Simulation summary

formula, symmetry, method, result, experiment
Cu2HfI6, "P-1, No. 2", r2SCAN+rVV10, density 5.69 g/cm³; energy above competing phases 33 meV/atom; cohesive energy 3.25 eV/atom, -
TiRe2Si2, "I4/mmm, No. 139", DFT (r2SCAN), density 11.51 g/cm³; cohesive energy 6.47 eV/atom, -
Sr3Rh2, "R-3, No. 148", DFT (r2SCAN), density 5.29 g/cm³; energy above competing phases 61 meV/atom; cohesive energy 3.41 eV/atom; states at Fermi level 0.58 per eV per atom, -
Dy2NCl3, "Pbcn, No. 60", r2SCAN+rVV10, density 5.77 g/cm³; energy above competing phases -29 meV/atom, -
Ta3C2As2, "P-3m1, No. 164", DFT (r2SCAN), density 11.72 g/cm³; energy above competing phases 191 meV/atom; cohesive energy 6.84 eV/atom; states at Fermi level 0.40 per eV per atom, -
Ra2PO2N2H, Pnma, r2SCAN+D4, density 7.33 g/cm³; energy above competing phases -38 meV/atom, -
lanthanum monosilicide (LaSi), "Cmcm, No. 63", DFT (r2SCAN), density 5.37 g/cm³; energy above competing phases -33 meV/atom; cohesive energy 5.11 eV/atom; states at Fermi level 0.75 per eV per atom, "LaSi (orthorhombic, Pnma): density = 5.386 g/cm³ (X-ray density)"
K2Zn6O7, P42/mnm, r2SCAN+rVV10, density 5.04 g/cm³; energy above competing phases 2 meV/atom; cohesive energy 3.76 eV/atom, -
Pt3Ag2P, "P4332, No. 212", DFT (PBEsol), density 14.85 g/cm³; energy above competing phases -24 meV/atom; states at Fermi level 0.24 per eV per atom, -
Ba3AuO4, "Cmmm, No. 65", r2SCAN+rVV10, density 7.30 g/cm³; cohesive energy 4.98 eV/atom, -
Ba2La3As3S2, I4/mmm, r2SCAN+rVV10, density 5.32 g/cm³; energy above competing phases 30 meV/atom; cohesive energy 5.30 eV/atom, -
CsZr3CoP2S2, "P21/m, No. 11", DFT (r2SCAN), density 5.37 g/cm³; energy above competing phases 103 meV/atom; cohesive energy 5.33 eV/atom; states at Fermi level 0.47 per eV per atom, -